Calculated properties

crystal & symmetry & system & method & remark & static relative permittivity \\
\hline
CaBi2SnO6 & R3 & at 6 GPa & GGA-PBEsol & - & 32.6 \\
Rb$_{4}$BeP$_{2}$ & R$\bar{3}$m, No. 166 & - & GGA-PBEsol & doubtful & 8.6 \\
ordered Ga$_{0.8}$Al$_{0.2}$As & R3m, No. 160 & - & GGA-PBEsol & doubtful & 15.1 \\
RbBe$_{2}$F$_{5}$ & C2, No. 5 & applied [010]–[100] shear of +4.5% & r2SCAN+D4 & - & 4.5 \\
MgLuAlO4 & Imma & +2% uniaxial strain along [010], other dimensions held & r²SCAN & - & 13.1 \\
KNaSn$_{2}$Br$_{6}$ & R3, No. 146 & - & GGA-PBEsol & - & 40.8 \\
LaVO$_{4}$ & I4$_{1}$/a, No. 88 & at 1.5 GPa & r²SCAN & - & 17.3 \\
Y$_{2}$O$_{2}$Te & P$\bar{3}$m1, No. 164 & - & GGA-PBEsol & doubtful & 15.3 \\
CsInH$_{4}$ & F$\bar{4}$3m, No. 216 & - & GGA-PBEsol & - & 5.9 \\
Fr2CsK3Br6 & C2/m & - & r²SCAN & - & 5.3 \\
ordered Sn$_{0.125}$Si$_{0.875}$C & P$\bar{4}$m2, No. 115 & - & GGA-PBEsol & doubtful & 11.0 \\
NaAlGeO$_{4}$ & I$\bar{4}$, No. 82 & at the lattice parameters of NaGaGeO$_{4}$ & GGA-PBEsol & - & 6.4 \\
Mg2Zn3Se5 & R3m & - & GGA-PBEsol & - & 9.1 \\
CaLaAsTe & R3m & - & r²SCAN & - & 17.7 \\
CsKAuSb & P2$_{1}$/m, No. 11 & - & r²SCAN & doubtful & 11.5 \\
SrCa$_{2}$As$_{2}$ & P$\bar{3}$m1, No. 164 & -2.4% biaxial strain parallel to (0001) & GGA-PBEsol & - & 14.0 \\